Within PET-OMat-S (machine-learned potential), MnPtPdCu (space group F-43m) (remark: not the ground state; without LO-TO splitting) is found to have a top optical phonon of 211 cm-1.
rhombohedral Sn5C4O (space group R-3m) was studied in SevenNet-l3i5 (machine-learned potential) (remark: without LO-TO splitting), where its top optical phonon equals 408 cm-1.
orthorhombic Mn2IrCo2AuAl2 (space group Imma) was studied in SevenNet-l3i5 (machine-learned potential) (remark: doubtful: it relaxed to a cell whose proportions differ from the given one's by over 8%; without LO-TO splitting), where its top optical phonon equals 330 cm-1.
tetragonal intermetallic TaPt2Ni (space group I4/mmm) was studied in HSE (remark: without LO-TO splitting), where its top optical phonon equals 206 cm-1.
orthorhombic intermetallic Hf2Zr4CoSn2 (space group Amm2) was studied in GGA-PBEsol (remark: without LO-TO splitting), where its top optical phonon equals 214 cm-1.
Within GGA-PBEsol, WOs2Ga (space group P4/mmm) (remark: without LO-TO splitting) is found to have a top optical phonon of 235 cm-1.
monoclinic intermetallic TiAu6Ag (space group C2/m) was studied in SevenNet-l3i5 (machine-learned potential) (remark: without LO-TO splitting), where its top optical phonon equals 175 cm-1.
trigonal ZrSe2O6 (space group P-3m1) was studied in MACE-MPA-0+D3(BJ) (machine-learned potential) (remark: without LO-TO splitting), where its top optical phonon equals 917 cm-1.
Within HSE, SrCaP4 (space group C2) (remark: without LO-TO splitting) is found to have a top optical phonon of 490 cm-1.
Within GGA-PBEsol, CoNi2In3 (space group P-3m1) (remark: without LO-TO splitting) is found to have a top optical phonon of 194 cm-1.
Within MACE-MPA-0+D3(BJ) (machine-learned potential), tetragonal BaLa2Nb2O9 (barium lanthanum niobium oxide) (space group I4/mmm) (remark: without LO-TO splitting) is found to have a top optical phonon of 803 cm-1.
Within GGA-PBEsol, rhombohedral Mg5BeSSe5 (space group R3) (remark: without LO-TO splitting) is found to have a top optical phonon of 454 cm-1.
Within GGA-PBEsol, monoclinic intermetallic V8CrW (space group C2/m) (remark: without LO-TO splitting) is found to have a top optical phonon of 285 cm-1.
Within PET-OMAD-S (machine-learned potential), tetragonal Cs2AgGeBr5Cl (space group I4mm) (remark: without LO-TO splitting) is found to have a top optical phonon of 192 cm-1.
Within PET-OMAD-S (machine-learned potential), rhombohedral Zr5Sn2C3 (zirconium tin carbide) (space group R-3m) (remark: without LO-TO splitting) is found to have a top optical phonon of 580 cm-1.
Within PET-OMat-S (machine-learned potential), VCo2PdN (space group P4/mmm) (remark: without LO-TO splitting) is found to have a top optical phonon of 538 cm-1.